Relaxed structures from a DFT study of Cr on Si's site at the Si core of the Frank partial of vacancy type in SiC (P63mc)

They can include metastable forms and reference structures, such as a clean host or a free molecule. Learned potentials proposed many of the starting structures, and made any amorphous part.

The defect in the perfect supercell (C384CrSi383, net moment 2 μB), relaxed in r2SCAN:
768
Lattice="15.992 -20.1532 0 15.992 20.1532 0 0 0 12.3107" pbc="T T T"
Si 17.769 -17.634 0
C 17.769 -15.739 0
Si 15.992 -15.115 0
C 10.661 -13.227 0
C 15.992 -13.227 0
C 21.323 -13.227 0
Si 14.215 -12.596 0
Si 19.546 -12.596 0
C 8.885 -10.702 0
C 14.215 -10.701 0
C 19.546 -10.701 0
Si 10.662 -10.078 0
Si 15.992 -10.078 0
Si 21.323 -10.078 0
C 10.662 -8.189 0
C 15.992 -8.189 0
C 21.323 -8.189 0
Si 7.109 -7.559 0
Si 12.439 -7.558 0
Si 17.769 -7.558 0
Si 23.099 -7.558 0
C 7.11 -5.664 0
C 12.439 -5.663 0
C 17.769 -5.663 0
C 23.099 -5.664 0
Si 5.333 -5.04 -0.001
Si 10.662 -5.04 0
Si 15.992 -5.04 0
Si 21.322 -5.04 0
Si 26.652 -5.04 0
C 10.663 -3.151 0
C 15.992 -3.151 0
C 21.322 -3.151 0
C 26.65 -3.151 -0.001
Si 8.887 -2.52 0
Si 14.216 -2.52 0
Si 19.545 -2.52 0
Si 24.874 -2.52 0
C 8.886 -0.625 0
C 14.216 -0.625 0
C 19.545 -0.625 0
C 24.875 -0.625 0
Si 5.335 0 -0.001
Si 10.663 -0.001 0
Si 15.992 -0.002 0
Si 21.322 -0.001 0
Si 26.652 -0.001 0
C 5.333 1.889 0
C 10.662 1.887 0
C 15.992 1.887 0
C 21.322 1.887 0
C 26.652 1.888 0
Si 7.109 2.519 0
Si 12.439 2.518 0
Si 17.769 2.518 0
Si 23.099 2.518 0
Si 28.43 2.519 0
C 7.109 4.414 0
C 12.439 4.413 0
C 17.769 4.413 0
C 23.099 4.413 0
C 28.43 4.414 0
Si 5.332 5.038 0
Si 10.662 5.037 0
Si 15.992 5.036 0
Si 21.323 5.037 0
Si 26.653 5.037 0
C 10.662 6.925 0
C 15.992 6.925 0
C 21.323 6.925 0
Si 8.885 7.557 0
Si 14.215 7.556 0
Si 19.546 7.556 0
Si 24.877 7.557 0
C 8.884 9.451 0
C 14.215 9.45 0
C 19.546 9.45 0
Si 10.661 10.075 0
Si 15.992 10.073 0
Si 21.323 10.074 -0.001
C 10.661 11.964 0
C 15.992 11.961 -0.001
C 21.324 11.962 -0.001
Si 12.438 12.594 0
Si 17.77 12.591 -0.001
C 12.438 14.489 0
C 17.77 14.485 -0.001
Si 15.103 -17.634 1.539
C 15.103 -15.739 1.539
Si 13.326 -15.115 1.539
Si 18.658 -15.116 1.539
C 13.327 -13.227 1.539
C 18.658 -13.227 1.539
Si 11.55 -12.596 1.539
Si 16.881 -12.596 1.539
C 11.55 -10.701 1.539
C 16.881 -10.701 1.539
C 22.211 -10.701 1.539
Si 7.996 -10.078 1.539
Si 13.327 -10.078 1.539
Si 18.657 -10.078 1.539
C 7.997 -8.19 1.539
C 13.327 -8.189 1.539
C 18.657 -8.189 1.539
C 23.988 -8.189 1.539
Si 9.774 -7.558 1.539
Si 15.104 -7.558 1.539
Si 20.434 -7.558 1.539
Si 25.765 -7.558 1.539
C 9.774 -5.664 1.539
C 15.104 -5.663 1.539
C 20.434 -5.663 1.539
C 25.764 -5.663 1.539
Si 7.997 -5.04 1.539
Si 13.327 -5.04 1.539
Si 18.657 -5.04 1.539
Si 23.987 -5.04 1.539
C 2.725 -3.171 1.539
C 7.999 -3.151 1.539
C 13.328 -3.151 1.539
C 18.657 -3.151 1.539
C 23.986 -3.151 1.539
C 29.313 -3.15 1.539
Si 6.222 -2.519 1.539
Si 11.551 -2.52 1.539
Si 16.881 -2.52 1.539
Si 22.21 -2.52 1.539
Si 27.537 -2.52 1.539
C 0.889 -0.569 1.539
C 6.221 -0.624 1.539
C 11.551 -0.625 1.539
C 16.881 -0.625 1.539
C 22.21 -0.625 1.539
C 27.54 -0.625 1.539
Si 2.674 0.002 1.539
Si 7.998 -0.001 1.539
Si 13.327 -0.002 1.539
Si 18.657 -0.002 1.539
Si 23.987 -0.001 1.539
Si 29.317 0 1.539
C 2.67 1.893 1.539
C 7.997 1.888 1.539
C 13.327 1.887 1.539
C 18.657 1.887 1.539
C 23.988 1.888 1.539
C 29.318 1.888 1.539
Si 4.446 2.522 1.539
Si 9.774 2.519 1.539
Si 15.104 2.518 1.539
Si 20.434 2.518 1.539
Si 25.764 2.519 1.539
C 4.444 4.416 1.539
C 9.774 4.413 1.539
C 15.104 4.413 1.539
C 20.434 4.413 1.539
C 25.765 4.414 1.539
Si 7.997 5.037 1.539
Si 13.327 5.036 1.539
Si 18.657 5.036 1.539
Si 23.988 5.037 1.539
C 7.996 6.926 1.539
C 13.327 6.925 1.539
C 18.658 6.925 1.539
C 23.988 6.926 1.539
Si 6.219 7.557 1.539
Si 11.55 7.556 1.539
Si 16.881 7.555 1.539
Si 22.211 7.556 1.539
C 16.881 9.45 1.539
C 11.549 9.451 1.539
C 22.212 9.451 1.539
Si 7.996 10.075 1.539
Si 13.326 10.074 1.539
Si 18.658 10.073 1.539
C 13.325 11.962 1.539
C 18.658 11.962 1.539
Si 15.102 12.591 1.539
Si 20.437 12.59 1.539
C 15.102 14.485 1.539
C 20.441 14.482 1.539
Si 13.326 15.114 1.539
Si 18.661 15.102 1.539
Cr 16.881 17.628 1.539
Si 15.988 -20.151 3.084
C 15.989 -18.26 3.082
Si 17.769 -17.634 3.078
C 17.769 -15.739 3.078
Si 15.992 -15.115 3.078
C 10.661 -13.227 3.078
C 15.992 -13.227 3.078
C 21.323 -13.227 3.078
Si 14.215 -12.596 3.078
Si 19.546 -12.596 3.078
C 8.885 -10.702 3.078
C 14.215 -10.701 3.078
C 19.546 -10.701 3.078
Si 10.662 -10.078 3.078
Si 15.992 -10.078 3.078
Si 21.323 -10.078 3.078
C 10.662 -8.189 3.078
C 15.992 -8.189 3.078
C 21.323 -8.189 3.078
Si 7.109 -7.559 3.078
Si 12.439 -7.558 3.078
Si 17.769 -7.558 3.078
Si 23.099 -7.558 3.078
C 7.11 -5.664 3.078
C 12.439 -5.663 3.078
C 17.769 -5.663 3.078
C 23.099 -5.664 3.078
Si 5.333 -5.04 3.078
Si 10.662 -5.04 3.078
Si 15.992 -5.04 3.078
Si 21.322 -5.04 3.078
Si 26.652 -5.04 3.078
C 5.341 -3.151 3.082
C 10.663 -3.151 3.078
C 15.992 -3.151 3.078
C 21.322 -3.151 3.078
C 26.65 -3.151 3.078
Si 3.563 -2.516 3.086
Si 8.887 -2.52 3.078
Si 14.216 -2.52 3.078
Si 19.545 -2.52 3.078
Si 24.874 -2.52 3.078
C 3.559 -0.622 3.08
C 8.886 -0.625 3.078
C 14.216 -0.625 3.078
C 19.545 -0.625 3.078
C 24.875 -0.625 3.078
C 30.203 -0.622 3.08
Si 5.335 0 3.079
Si 10.663 -0.001 3.078
Si 15.992 -0.002 3.078
Si 21.322 -0.001 3.078
Si 26.652 -0.001 3.078
C 5.333 1.889 3.078
C 10.662 1.887 3.078
C 15.992 1.887 3.078
C 21.322 1.887 3.078
C 26.652 1.888 3.078
Si 7.109 2.519 3.078
Si 12.439 2.518 3.078
Si 17.769 2.518 3.078
Si 23.099 2.518 3.078
Si 28.43 2.519 3.078
C 7.109 4.414 3.078
C 12.439 4.413 3.078
C 17.769 4.413 3.078
C 23.099 4.413 3.078
C 28.43 4.414 3.078
Si 5.332 5.038 3.078
Si 10.662 5.037 3.078
Si 15.992 5.036 3.078
Si 21.323 5.037 3.078
Si 26.653 5.037 3.078
C 10.661 6.925 3.078
C 15.992 6.925 3.078
C 21.323 6.925 3.078
Si 8.885 7.557 3.078
Si 14.215 7.556 3.078
Si 19.546 7.556 3.078
Si 24.877 7.557 3.078
C 8.884 9.451 3.078
C 14.215 9.45 3.078
C 19.546 9.45 3.078
Si 10.661 10.075 3.078
Si 15.992 10.073 3.078
Si 21.323 10.074 3.078
C 10.661 11.964 3.078
C 15.992 11.961 3.078
C 21.324 11.962 3.079
Si 12.438 12.594 3.078
Si 17.77 12.591 3.079
C 12.438 14.489 3.078
C 17.77 14.485 3.079
Si 15.99 15.102 3.08
C 15.962 16.983 3.128
Si 14.203 17.637 3.081
Si 15.102 -17.631 4.619
C 15.103 -15.737 4.618
Si 13.326 -15.115 4.617
Si 18.658 -15.115 4.617
C 13.326 -13.226 4.617
C 18.658 -13.227 4.617
Si 11.55 -12.596 4.617
Si 16.881 -12.596 4.617
C 11.55 -10.701 4.617
C 16.881 -10.701 4.617
C 22.211 -10.701 4.617
Si 7.996 -10.078 4.617
Si 13.327 -10.078 4.617
Si 18.657 -10.078 4.617
C 7.997 -8.19 4.617
C 13.327 -8.189 4.617
C 18.657 -8.189 4.617
C 23.988 -8.189 4.617
Si 9.774 -7.558 4.617
Si 15.104 -7.558 4.617
Si 20.434 -7.558 4.617
Si 25.765 -7.558 4.617
C 9.774 -5.664 4.617
C 15.104 -5.663 4.617
C 20.434 -5.663 4.617
C 25.764 -5.664 4.617
Si 7.998 -5.04 4.617
Si 13.327 -5.04 4.617
Si 18.657 -5.04 4.617
Si 23.987 -5.04 4.617
C 8 -3.151 4.618
C 13.328 -3.151 4.617
C 18.657 -3.151 4.616
C 23.986 -3.151 4.617
C 29.309 -3.151 4.621
C 2.668 -3.15 4.62
Si 6.225 -2.519 4.62
Si 11.551 -2.52 4.617
Si 16.881 -2.52 4.617
Si 22.21 -2.52 4.617
Si 27.536 -2.519 4.619
C 0.888 -0.622 4.621
C 6.222 -0.624 4.618
C 11.551 -0.625 4.617
C 16.881 -0.625 4.617
C 22.21 -0.625 4.617
C 27.539 -0.624 4.617
Si 2.667 0 4.617
Si 7.998 -0.001 4.617
Si 13.328 -0.002 4.617
Si 18.657 -0.002 4.617
Si 23.987 -0.001 4.617
Si 29.316 0.001 4.618
C 2.666 1.889 4.617
C 7.997 1.888 4.617
C 13.327 1.887 4.617
C 18.657 1.887 4.617
C 23.987 1.888 4.617
C 29.317 1.889 4.618
Si 4.443 2.519 4.617
Si 9.774 2.519 4.617
Si 15.104 2.518 4.617
Si 20.434 2.518 4.617
Si 25.764 2.519 4.617
C 4.443 4.414 4.617
C 9.774 4.413 4.617
C 15.104 4.413 4.617
C 20.434 4.413 4.617
C 25.765 4.413 4.617
Si 7.997 5.037 4.617
Si 13.327 5.036 4.617
Si 18.657 5.036 4.617
Si 23.988 5.037 4.617
C 7.996 6.926 4.617
C 13.327 6.925 4.617
C 18.657 6.925 4.617
C 23.988 6.926 4.617
Si 6.219 7.557 4.617
Si 11.55 7.556 4.617
Si 16.881 7.556 4.617
Si 22.211 7.556 4.617
C 16.881 9.45 4.617
C 11.549 9.45 4.617
C 22.212 9.451 4.617
Si 7.996 10.075 4.617
Si 13.326 10.073 4.617
Si 18.658 10.074 4.617
C 13.325 11.962 4.617
C 18.658 11.962 4.617
Si 15.102 12.59 4.618
Si 20.435 12.594 4.617
C 15.1 14.482 4.621
C 20.435 14.49 4.617
Si 13.325 15.113 4.618
Si 18.658 15.114 4.617
Si 16.884 17.637 4.626
C 15.991 -18.264 6.156
Si 17.769 -17.634 6.156
C 17.769 -15.739 6.155
Si 15.992 -15.115 6.156
C 10.661 -13.227 6.155
C 15.992 -13.226 6.156
C 21.323 -13.227 6.155
Si 14.215 -12.596 6.155
Si 19.546 -12.596 6.155
C 8.885 -10.702 6.155
C 14.215 -10.701 6.155
C 19.546 -10.701 6.155
Si 10.662 -10.078 6.155
Si 15.992 -10.077 6.155
Si 21.323 -10.078 6.155
C 10.662 -8.189 6.155
C 15.992 -8.189 6.155
C 21.323 -8.189 6.155
Si 7.108 -7.558 6.155
Si 12.439 -7.558 6.155
Si 17.769 -7.558 6.155
Si 23.099 -7.558 6.155
C 7.109 -5.663 6.155
C 12.439 -5.663 6.155
C 17.769 -5.663 6.155
C 23.099 -5.664 6.155
Si 5.332 -5.039 6.155
Si 10.663 -5.04 6.155
Si 15.992 -5.04 6.155
Si 21.322 -5.04 6.155
Si 26.652 -5.04 6.156
C 5.334 -3.151 6.156
C 10.664 -3.151 6.156
C 15.992 -3.151 6.155
C 21.322 -3.151 6.155
C 26.649 -3.151 6.157
Si 3.557 -2.519 6.157
Si 8.888 -2.52 6.156
Si 14.216 -2.52 6.155
Si 19.545 -2.52 6.155
Si 24.873 -2.52 6.156
C 3.555 -0.624 6.156
C 8.887 -0.625 6.156
C 14.216 -0.625 6.155
C 19.545 -0.625 6.155
C 24.875 -0.625 6.156
C 30.206 -0.624 6.156
Si -0.001 0.001 6.157
Si 5.332 -0.001 6.156
Si 10.663 -0.001 6.155
Si 15.992 -0.002 6.155
Si 21.322 -0.001 6.155
Si 26.651 -0.001 6.156
C 5.332 1.888 6.155
C 10.662 1.887 6.155
C 15.992 1.887 6.155
C 21.322 1.887 6.155
C 26.652 1.888 6.156
Si 7.109 2.519 6.155
Si 12.439 2.518 6.155
Si 17.769 2.518 6.155
Si 23.099 2.519 6.155
Si 28.429 2.52 6.156
C 7.108 4.413 6.155
C 12.439 4.413 6.155
C 17.769 4.413 6.155
C 23.099 4.413 6.155
C 28.429 4.414 6.156
Si 5.331 5.037 6.155
Si 10.662 5.037 6.155
Si 15.992 5.036 6.155
Si 21.323 5.037 6.155
Si 26.653 5.038 6.155
C 10.662 6.925 6.155
C 15.992 6.925 6.155
C 21.323 6.925 6.155
Si 8.885 7.557 6.155
Si 14.215 7.556 6.155
Si 19.546 7.556 6.155
Si 24.877 7.557 6.155
C 8.884 9.451 6.155
C 14.215 9.45 6.155
C 19.546 9.45 6.156
Si 10.661 10.075 6.155
Si 15.992 10.073 6.156
Si 21.323 10.075 6.155
C 10.661 11.963 6.155
C 15.993 11.961 6.156
C 21.323 11.964 6.155
Si 12.437 12.594 6.156
Si 17.769 12.594 6.155
C 12.437 14.489 6.156
C 17.769 14.49 6.155
Si 15.991 15.113 6.156
C 15.991 17.002 6.162
Si 14.213 17.634 6.156
Si 15.103 -17.633 7.694
C 15.103 -15.738 7.694
Si 13.326 -15.115 7.694
Si 18.657 -15.115 7.694
C 13.327 -13.227 7.694
C 18.658 -13.227 7.694
Si 11.55 -12.596 7.694
Si 16.881 -12.595 7.694
C 11.55 -10.701 7.694
C 16.881 -10.701 7.694
C 22.211 -10.702 7.694
Si 7.996 -10.078 7.694
Si 13.327 -10.078 7.694
Si 18.658 -10.078 7.694
C 7.997 -8.189 7.694
C 13.327 -8.189 7.694
C 18.657 -8.189 7.694
C 23.988 -8.189 7.694
Si 9.774 -7.558 7.694
Si 15.104 -7.558 7.694
Si 20.434 -7.558 7.694
Si 25.764 -7.559 7.694
C 9.774 -5.663 7.694
C 15.104 -5.663 7.694
C 20.434 -5.663 7.694
C 25.763 -5.664 7.694
Si 7.997 -5.04 7.694
Si 13.328 -5.04 7.694
Si 18.657 -5.04 7.694
Si 23.987 -5.04 7.694
C 2.667 -3.15 7.694
C 7.999 -3.151 7.694
C 13.328 -3.151 7.694
C 18.657 -3.151 7.694
C 23.985 -3.151 7.694
C 29.317 -3.151 7.694
Si 6.222 -2.519 7.694
Si 11.552 -2.52 7.694
Si 16.881 -2.52 7.694
Si 22.209 -2.52 7.694
Si 27.539 -2.52 7.694
C 0.889 -0.624 7.694
C 6.221 -0.625 7.694
C 11.551 -0.625 7.694
C 16.881 -0.625 7.694
C 22.21 -0.625 7.694
C 27.54 -0.625 7.694
Si 2.666 0 7.694
Si 7.998 -0.001 7.694
Si 13.328 -0.002 7.694
Si 18.657 -0.002 7.694
Si 23.986 -0.001 7.694
Si 29.317 -0.001 7.694
C 2.666 1.888 7.694
C 7.997 1.888 7.694
C 13.327 1.887 7.694
C 18.657 1.887 7.694
C 23.987 1.888 7.694
C 29.318 1.888 7.694
Si 4.443 2.519 7.694
Si 9.774 2.518 7.694
Si 15.104 2.518 7.694
Si 20.434 2.518 7.694
Si 25.764 2.519 7.694
C 4.442 4.414 7.694
C 9.773 4.413 7.694
C 15.104 4.413 7.694
C 20.434 4.413 7.694
C 25.764 4.414 7.694
Si 7.996 5.037 7.694
Si 13.327 5.036 7.694
Si 18.657 5.036 7.694
Si 23.988 5.037 7.694
C 7.996 6.926 7.694
C 13.327 6.925 7.694
C 18.658 6.925 7.694
C 23.988 6.926 7.694
Si 6.219 7.557 7.694
Si 11.55 7.556 7.694
Si 16.881 7.555 7.694
Si 22.211 7.557 7.694
C 16.881 9.45 7.694
C 11.55 9.451 7.694
C 22.212 9.451 7.694
Si 7.996 10.075 7.694
Si 13.327 10.074 7.694
Si 18.658 10.075 7.694
C 13.326 11.963 7.694
C 18.658 11.964 7.694
Si 15.103 12.594 7.694
Si 20.435 12.595 7.694
C 15.103 14.489 7.694
C 20.435 14.49 7.694
Si 13.326 15.113 7.694
Si 18.658 15.114 7.694
Si 16.882 17.635 7.694
C 15.991 -18.264 9.232
Si 17.769 -17.634 9.233
C 17.769 -15.739 9.233
Si 15.992 -15.115 9.233
C 10.661 -13.227 9.233
C 15.992 -13.226 9.233
C 21.323 -13.227 9.233
Si 14.215 -12.596 9.233
Si 19.546 -12.596 9.233
C 8.885 -10.702 9.233
C 14.215 -10.701 9.233
C 19.546 -10.701 9.233
Si 10.662 -10.078 9.233
Si 15.992 -10.077 9.233
Si 21.323 -10.078 9.233
C 10.662 -8.189 9.233
C 15.992 -8.189 9.233
C 21.323 -8.189 9.233
Si 7.108 -7.558 9.233
Si 12.439 -7.558 9.233
Si 17.769 -7.558 9.233
Si 23.099 -7.558 9.233
C 7.109 -5.663 9.233
C 12.439 -5.663 9.233
C 17.769 -5.663 9.233
C 23.099 -5.664 9.233
Si 5.332 -5.039 9.233
Si 10.663 -5.04 9.233
Si 15.992 -5.04 9.233
Si 21.322 -5.04 9.233
Si 26.652 -5.04 9.233
C 5.334 -3.151 9.232
C 10.664 -3.151 9.233
C 15.992 -3.151 9.233
C 21.322 -3.151 9.233
C 26.649 -3.151 9.232
Si 3.557 -2.519 9.231
Si 8.888 -2.52 9.232
Si 14.216 -2.52 9.233
Si 19.545 -2.52 9.233
Si 24.873 -2.52 9.232
C 3.555 -0.624 9.233
C 8.887 -0.625 9.233
C 14.216 -0.625 9.233
C 19.545 -0.625 9.233
C 24.875 -0.625 9.233
C 30.206 -0.624 9.233
Si -0.001 0.001 9.231
Si 5.332 -0.001 9.233
Si 10.663 -0.001 9.233
Si 15.992 -0.002 9.233
Si 21.322 -0.001 9.233
Si 26.651 -0.001 9.232
C 5.332 1.888 9.233
C 10.662 1.887 9.233
C 15.992 1.887 9.233
C 21.322 1.887 9.233
C 26.652 1.888 9.233
Si 7.109 2.519 9.233
Si 12.439 2.518 9.233
Si 17.769 2.518 9.233
Si 23.099 2.519 9.233
Si 28.429 2.52 9.232
C 7.108 4.413 9.233
C 12.439 4.413 9.233
C 17.769 4.413 9.233
C 23.099 4.413 9.233
C 28.429 4.414 9.233
Si 5.331 5.037 9.233
Si 10.662 5.037 9.233
Si 15.992 5.036 9.233
Si 21.323 5.037 9.233
Si 26.653 5.038 9.233
C 10.662 6.925 9.233
C 15.992 6.925 9.233
C 21.323 6.925 9.233
Si 8.885 7.557 9.233
Si 14.215 7.556 9.233
Si 19.546 7.556 9.233
Si 24.877 7.557 9.233
C 8.884 9.451 9.233
C 14.215 9.45 9.233
C 19.546 9.451 9.233
Si 10.661 10.075 9.233
Si 15.992 10.073 9.233
Si 21.323 10.075 9.233
C 10.661 11.963 9.233
C 15.993 11.961 9.232
C 21.323 11.964 9.233
Si 12.437 12.594 9.233
Si 17.769 12.594 9.233
C 12.437 14.489 9.232
C 17.769 14.49 9.233
Si 15.991 15.113 9.232
C 15.991 17.002 9.226
Si 14.213 17.634 9.232
Si 15.102 -17.631 10.77
C 15.103 -15.737 10.771
Si 13.326 -15.115 10.771
Si 18.658 -15.115 10.772
C 13.326 -13.226 10.772
C 18.658 -13.227 10.772
Si 11.55 -12.596 10.772
Si 16.881 -12.596 10.772
C 11.55 -10.701 10.772
C 16.881 -10.701 10.772
C 22.211 -10.701 10.772
Si 7.996 -10.078 10.772
Si 13.327 -10.078 10.772
Si 18.657 -10.078 10.772
C 7.997 -8.19 10.772
C 13.327 -8.189 10.772
C 18.657 -8.189 10.772
C 23.988 -8.189 10.772
Si 9.774 -7.558 10.772
Si 15.104 -7.558 10.772
Si 20.434 -7.558 10.772
Si 25.765 -7.558 10.772
C 9.774 -5.664 10.772
C 15.104 -5.663 10.772
C 20.434 -5.663 10.772
C 25.764 -5.664 10.772
Si 7.998 -5.04 10.771
Si 13.327 -5.04 10.772
Si 18.657 -5.04 10.772
Si 23.987 -5.04 10.772
C 8 -3.151 10.771
C 13.328 -3.151 10.772
C 18.657 -3.151 10.772
C 23.986 -3.151 10.772
C 29.309 -3.151 10.767
C 2.668 -3.15 10.769
Si 6.225 -2.519 10.769
Si 11.551 -2.52 10.772
Si 16.881 -2.52 10.772
Si 22.21 -2.52 10.772
Si 27.536 -2.519 10.77
C 0.888 -0.622 10.768
C 6.222 -0.624 10.771
C 11.551 -0.625 10.772
C 16.881 -0.625 10.772
C 22.21 -0.625 10.772
C 27.539 -0.625 10.771
Si 2.667 0 10.771
Si 7.998 -0.001 10.771
Si 13.328 -0.002 10.772
Si 18.657 -0.002 10.772
Si 23.987 -0.001 10.772
Si 29.316 0.001 10.77
C 2.666 1.889 10.772
C 7.997 1.888 10.772
C 13.327 1.887 10.772
C 18.657 1.887 10.772
C 23.987 1.888 10.772
C 29.317 1.889 10.771
Si 4.443 2.519 10.772
Si 9.774 2.519 10.772
Si 15.104 2.518 10.772
Si 20.434 2.518 10.772
Si 25.764 2.519 10.772
C 4.443 4.414 10.772
C 9.774 4.413 10.772
C 15.104 4.413 10.772
C 20.434 4.413 10.772
C 25.765 4.413 10.772
Si 7.997 5.037 10.772
Si 13.327 5.036 10.772
Si 18.657 5.036 10.772
Si 23.988 5.037 10.772
C 7.996 6.926 10.772
C 13.327 6.925 10.772
C 18.657 6.925 10.772
C 23.988 6.926 10.772
Si 6.219 7.557 10.772
Si 11.55 7.556 10.772
Si 16.881 7.556 10.772
Si 22.211 7.556 10.772
C 16.881 9.45 10.772
C 11.549 9.45 10.772
C 22.212 9.451 10.771
Si 7.996 10.075 10.772
Si 13.326 10.073 10.772
Si 18.658 10.074 10.771
C 13.325 11.962 10.772
C 18.658 11.962 10.771
Si 15.102 12.59 10.77
Si 20.435 12.594 10.772
C 15.1 14.482 10.767
C 20.435 14.49 10.772
Si 13.325 15.113 10.771
Si 18.658 15.114 10.772
Si 16.883 17.637 10.762
Si 15.988 -20.151 12.304
C 15.989 -18.26 12.307
C 5.341 -3.151 12.306
Si 3.563 -2.516 12.303
C 3.559 -0.622 12.309
C 30.203 -0.622 12.308
Si 15.99 15.102 12.308
C 15.962 16.983 12.261
Si 14.203 17.637 12.308
